DFT results

DFT-PBEsol run on Ga9 Rh2 (space group Pc) finished: phonon energy below which half of the resistivity at 77 K lies = 9.0 meV
DFT (r2SCAN) run on Al2 B2 Ru3 (space group Cmmm) finished: phonon energy below which half of the resistivity at 77 K lies = 13 meV
DFT (r2SCAN) run on La3 Sb5 Ti1 (space group P6₃/mcm) finished: phonon energy below which half of the resistivity at 77 K lies = 11 meV
DFT (r2SCAN) run on Al1 Ga3 Pd4 Sr2 (space group P4̄m2) finished: phonon energy below which half of the resistivity at 77 K lies = 6.2 meV
PBEsol with spin–orbit coupling run on Pt5TlSi (space group P4/mmm) finished: phonon energy below which half of the resistivity at 77 K lies = 8.7 meV
DFT (r2SCAN) run on Al1 Cu4 Y1 (space group Cmmm) finished: phonon energy below which half of the resistivity at 77 K lies = 13 meV
PBEsol with spin–orbit coupling run on Pt8 Ti1 (space group I4/mmm) finished: phonon energy below which half of the resistivity at 77 K lies = 13 meV
DFT (r2SCAN) run on Mo1 P1 Zr1 (space group P6̄2m) finished: phonon energy below which half of the resistivity at 77 K lies = 21 meV
DFT-PBEsol run on B4 Co1 Sc1 (space group Pbam) finished: phonon energy below which half of the resistivity at 77 K lies = 28 meV
DFT (r2SCAN) run on Ge4 Ni4 Pr3 (space group Immm) finished: phonon energy below which half of the resistivity at 77 K lies = 12 meV
DFT (r2SCAN) run on alpha-Zr₅Si₄ finished: phonon energy below which half of the resistivity at 77 K lies = 17 meV
DFT (r2SCAN) run on Al2 Sr1 (space group Imma) finished: phonon energy below which half of the resistivity at 77 K lies = 16 meV